Calculated properties

Compound & Case & Theory & Remark & sum of the two in-plane components of the infrared intensity per cell [km/mol] \\
\hline
α-cristobalite SiO$_{2}$(101) surface with 4.9 single silanol groups per nm² & band of the O-H stretch of hydrogen-bonded OH bonded to Si (one mode per cell) at the reacting site after the step Zn-O-H* + Hf(NMe2)4 → Zn-O-Hf(NMe2)3* + HNMe2 (earlier: ZnMe2 binds at O-H and loses Me as CH4, then H2O replaces the grafted group's Me with OH, releasing CH4), 1.6 nm² supercell & DFT-PBEsol & not checked against measurements; the product may have lower forms; rough, from few k-points & 2900 \\